Calculated properties

## orthorhombic titanium vanadium silicide (TiV₂Si₆) [C222], Fe atom occupying a vanadium lattice site, 1/8 substitution
HSE results
substitution energy: 2.7 eV

## monoclinic ReTa₂S₅Se [Cm], 2D form, 2 layers thick
r²SCAN+D3(BJ) results
cleavage energy: 0.5 J/m²

## TaRuCoAl [F-43m], Ga substituting for Al, 1 in 8
r²SCAN+rVV10 results
density of states within about 0.4 eV of the Fermi level: 0.344 states/eV per atom
spin polarisation near the Fermi level: 96.57 %
net spin moment of the cell: 8 μB
largest spin moment on one atom: 1.157 μB

## orthorhombic ordered Na₀.₈Li₀.₂I(001) slab [Immm], 11.2 Å slab
r²SCAN results
electron affinity: 2.0 eV

## InSbSe₃, neutral Se monovacancy (next to 1 In and 2 Sb) in a sheet, 20-atom simulation cell, with respect to the elemental phases
DFT-LDA results
remark: doubtful: it includes the strain energy of another functional's geometry
formation energy: 1.5 eV

## cubic calcium thallium nitride (Ca₃TlN) [Pm3̄m], neutral Ca self-interstitial, 40-atom simulation cell
GGA-PBEsol results
density of states within about 0.4 eV of the Fermi level: 0.653 states/eV per atom

## monoclinic tantalum tungsten molybdenum arsenide (TaW₂MoAs₆) [Cm], neutral Ta antisite on the W site (6-fold site), 30-atom simulation cell, with respect to the elemental phases
GGA-PBEsol results
formation energy: -0.5 eV

## Sr2PdAu5Ga2 [P4mm]
r²SCAN results
remark: doubtful: the cell and its end members may not have kept one structure
energy of mixing from SrAu3Ga and SrPd3Ga in the P4/nmm structure: 1.493 meV/atom

## cubic Ti₂MoAu intermetallic [Fm3̄m], (110) slab, 6.7 Å slab
r²SCAN results
theoretical band gap: 0.0 eV

## MoP2 [Cmc21], As substituting for P (5-fold site), 12.5% As
SCAN+rVV10 results
density of states within about 0.4 eV of the Fermi level: 0.167 states/eV per atom

## hexagonal RhZn₂Al₆ intermetallic [P6̄2m], (101̄0) slab, 18.4 Å slab
r²SCAN+D3(BJ)-ATM results
surface energy: 1.1 J/m²

## cubic V₆GeAs [Pm3̄]
rMS-RPBEl results
density of states within about 0.4 eV of the Fermi level: 1.047 states/eV per atom

## Ir3CoSi2 [Pmc21], neutral Ir vacancy (next to 8 Ir and 5 Si), 24-atom cell
DFT-LDA results
density of states within about 0.4 eV of the Fermi level: 0.786 states/eV per atom
spin polarisation near the Fermi level: -8.41 %
net spin moment of the cell: 1.603 μB
largest spin moment on one atom: 0.428 μB

## Mg2GaGe [P21/m], neutral Ge vacancy, 32-atom cell, from the pure elements
PET-OMat-S (machine-learned potential) results
formation energy: 0.8 eV

## monoclinic gold tin antimonide (Au₅Sn₂Sb₂) [C2/m], (010) slab, 8.9 Å slab
GGA-PBEsol results
remark: doubtful: the cells may differ in a second way, such as a distortion that only some of them made, so their differences needn't come from the stated change
work function: 4.5 eV

## TiAl [I41/amd]
r²SCAN results
volume: 16 Å³ per atom

## monoclinic hafnium niobium telluride (Hf₂NbTe₆) [C2/m], 2D form, 1L nanosheet
DFT-LDA results
work function: 4.9 eV

## V6CrRu5 [Immm]
r²SCAN results
volume: 13 Å³ per atom

## monoclinic strontium lanthanum copper selenide (SrLaCuSe₃) [P2₁/m], (010) slab, 4.1 Å slab
HISS+SOC results
remark: doubtful: it includes the strain energy of another functional's geometry
surface energy: 0.5 J/m²

## monoclinic ordered In₀.₆Al₀.₄P₀.₈As₀.₂(100) slab [C2], 18.2 Å slab
r²SCAN+D3(BJ) results
electron affinity: 3.9 eV

## tetragonal palladium indium antimonide (Pd₉In₂Sb) [P4/mmm], Cd atom occupying an In lattice site, 1/8 substitution
r²SCAN+SOC results
density of states within about 0.4 eV of the Fermi level: 0.576 states/eV per atom

## Magnéli phase Ti₅O₉, Mg atom occupying a Ti lattice site (site 1 of 6), 1/10 substitution
r²SCAN+rVV10 results
density of states within about 0.4 eV of the Fermi level: 0.362 states/eV per atom
spin polarisation near the Fermi level: 45.38 %
net spin moment of the cell: 1.998 μB
largest spin moment on one atom: 0.347 μB

## scheelite lanthanum niobate(101) slab, 9.7 Å slab
HSE12s results
ionization energy: 6.5 eV

## Ti₂TeSe₆, 2D form
r²SCAN results
ionization energy: 5.6 eV